{"compound": "SnSb2Te4", "system": "freestanding sheet, biaxial strain ε_∥ = +3%", "method": "r2SCAN meta-GGA", "ΔE vs. the undeformed cell [meV atom⁻¹]": 13.23, "average in-plane stress (tensile positive) [N/m]": 2.887}
{"compound": "InScB2S6", "space_group": "R-3", "method": "PET-OMat-S+D3(BJ) (machine-learned potential)", "minimum optical phonon frequency ω_min at the Γ point (imaginary modes negative) [cm-1]": 62.51}
{"compound": "trigonal TiMoAlC", "space_group": "P-3m1, trigonal", "system": "(0001) plane strained biaxially by +2%", "method": "PBE+rVV10L", "calculated VBM–CBM gap [eV]": 0.00}
{"compound": "tetragonal FePtNi6", "space_group": "P4/mmm, tetragonal", "method": "r2SCAN meta-GGA", "magnetization M [Bohr magnetons per atom]": 0.95}
{"compound": "indium(I) fluoride", "system": "freestanding sheet", "method": "DFT-LDA", "calculated VBM–CBM gap [eV]": 1.94}
{"compound": "trigonal MgCd3Zn2Te6", "space_group": "P3m1, trigonal", "system": "(0001) plane strained biaxially by -2%", "method": "PBEsol+D3", "calculated lowest direct bandgap [eV]": 0.931}
{"compound": "monoclinic Ge3C", "space_group": "P2/m, monoclinic", "system": "(001) plane strained biaxially by +1.2%", "method": "DFT-LDA", "calculated VBM–CBM gap [eV]": 0.00}
{"compound": "rhombohedral V2WNb2C5", "space_group": "R-3m, rhombohedral", "method": "DFT (PBEsol)", "formation enthalpy [eV per atom]": -0.40}
{"compound": "tetragonal ordered Ba0.5Ca0.5Hf0.5Ti0.5O3", "space_group": "I-4, tetragonal", "system": "P = 2.5 GPa", "method": "DFT-LDA", "lattice constant a [angstrom]": 5.524, "unit-cell edge length c [angstrom]": 8.012, "ρ_calc [g/cm³]": 6.788, "average distance from each atom to its closest neighbor [angstrom]": 2.079, "shortest Ti–neighbor distance in the first coordination shell [angstrom]": 1.946, "maximum distance from Ti to its first-shell neighbors [angstrom]": 1.957}
{"compound": "TaMo", "space_group": "Pm-3m", "method": "PET-OMat-S (machine-learned potential)", "remark": "without LO-TO splitting", "highest-frequency Γ mode without LO–TO splitting [cm-1]": 221}
{"compound": "cubic Ag3Bi", "space_group": "Pm-3m, cubic", "method": "optB88-vdW", "remark": "doubtful: differences from other cells or methods may come from unequal k-meshes, smearings or other settings", "minimum optical phonon frequency ω_min at the Γ point (imaginary modes negative) [cm-1]": 62.95}
{"compound": "Bi2Te2Se", "system": "freestanding sheet", "method": "HSE06@PBE", "calculated lowest direct bandgap [eV]": 1.786}